Computed values

crystal	space group	method	DOS at the Fermi level [per eV per atom]
Ca3PdSn5	P-62m	r²SCAN	0.37
Sr2AuGe2Si	Fmmm	r²SCAN	0.13
orthorhombic Ag1 N1 Y3	No. 74	r²SCAN	0.76
monoclinic Al1 Ga2 Zr2	No. 12	r²SCAN	0.41